When the reaction OH* + tBuCOOH → O2CtBu* + H2O (tBuCOOH = pivalic acid) on methylated amorphous SiO$_{2}$ with 2.8 Si-CH$_{3}$/nm² and 1.4 OH/nm² (model of SiOCH) (cell footprint 1.45 nm²) is calculated with r²SCAN+rVV10 (remark: one patch of a glass that a learned potential made; the slab may have a lower form), the q$_{B}$(reacting Si, TS) from Bader charge analysis is 3.35 e and the q$_{B}$(reacting H, TS) from Bader charge analysis is 0.64 e.

We ran r²SCAN+rVV10 on the etch step (*N)2(*NH)SiF + H2O(g) → (*N)2SiF(OH)···*NH2 (H2O adding across the Si-N back bond (to *NH)) on β-Si$_{3}$N$_{4}$(0001) with 6.0 × 10¹⁴ F/cm² and 6.0 × 10¹⁴ NH/cm² (computational cell spanning 1.50 nm² in the surface plane) (remark: charges from the smooth valence density) and found that its Bader charge Q$_{B}$ (reacting Si, TS) is 3.16 e, its Bader charge Q$_{B}$ (reacting N, TS) is -1.87 e, its Bader charge Q$_{B}$ (reacting O, TS) is -1.39 e and its Bader charge Q$_{B}$ (reacting H, TS) is 0.59 e.